Computed values

bare amorphous InGaZnO4, O atom (bonded to H and C, and to Zn of the surface; donating an H bond to O) of intact adsorbed MeOH, coverage 0.86 per nm²
functional: PBEsol ΔSCF on r2SCAN+rVV10 geometries
remark: not checked against measurements; one small patch, and a learned potential made the glass
O 1s core-level shift relative to O bonded to H and C in gas-phase methanol: -0.13 eV